First-principles data

* a single W adatom on Si(111), with one H on each top Si atom, including any reaction with the surface: rev-vdW-DF2 (remark: the same calculation in r2SCAN+rVV10 missed its lab check; it reacts with the surface, and a lower structure may well be missing) energy required to remove the adatom from the surface to vacuum as a free atom 5.28 eV
* single Sb adatom on the Ta(110) surface, not reacted with the substrate: PBEsol (remark: the same calculation in r2SCAN+rVV10 missed its lab check) energy required to remove the adatom from the surface to vacuum as a free atom 4.81 eV
* lone antimony adatom on the bare ($\bar{1}$11) facet of monoclinic-phase HfO$_2$, not reacted with the substrate: r2SCAN+rVV10 (remark: this method missed its lab check) energy required to remove the adatom from the surface to vacuum as a free atom 1.22 eV
* single Cu adatom on α-cristobalite SiO2(101) with 4.9 single silanols per nm², not reacted with the substrate: r2SCAN+rVV10 (remark: this method missed its lab check) energy required to remove the adatom from the surface to vacuum as a free atom 0.68 eV
* a single Cu adatom on Ge(100)-(2×1), with one H on each dimer atom, unreacted with the surface: HSE06+D3(BJ)//r2SCAN+rVV10 (remark: the same calculation in r2SCAN+rVV10 missed its lab check; an atom lies within the surface) energy required to remove the adatom from the surface to vacuum as a free atom 1.47 eV
* isolated Rh adatom on O-terminated TiN(111) (a full O monolayer in place of the next N layer), not reacted with the substrate: PBEsol (remark: the same calculation in r2SCAN+rVV10 missed its lab check; an idealized termination) energy required to remove the adatom from the surface to vacuum as a free atom 3.28 eV
* a single Mn adatom on bare GaN(10-10), unreacted with the surface: rev-vdW-DF2 (remark: the same calculation in r2SCAN+rVV10 missed its lab check) energy required to remove the adatom from the surface to vacuum as a free atom 2.33 eV
* a single In adatom on monolayer MoS2, unreacted with the surface: rev-vdW-DF2 (remark: the same calculation in r2SCAN+rVV10 missed its lab check) energy required to remove the adatom from the surface to vacuum as a free atom 1.29 eV